First-principles data

According to GGA-PBEsol, tetragonal Ni₄Pt [I4/mmm] (no spin) has a mean density of states in a window of roughly ±0.4 eV centred on EF of 2.148 states/eV per atom and a total energy minus that of the run with ferromagnetic starting moments of 32.70 meV per Ni atom.

At the TM level, Hf4TiSe8Te2 [P3m1] shows a mean density of states in a window of roughly ±0.4 eV centred on EF of 0.254 states/eV per atom.

According to GGA-PBEsol, WTiSi2C4 [P3m1] (P3m1 order with 30% unlike pairs) (remark: doubtful: the average over energy may be far from the value at the Fermi level itself, and can even change the other way) has a mean density of states in a window of roughly ±0.4 eV centred on EF of 0.329 states/eV per atom.

According to r²SCAN, monoclinic AgAu₇CuSn₂ [Cm] (-2.25% uniaxial strain along [100]) has a mean density of states in a window of roughly ±0.4 eV centred on EF of 0.299 states/eV per atom, an elastic strain energy of 0.959 meV/atom and a tension-positive uniaxial stress of -0.765 GPa.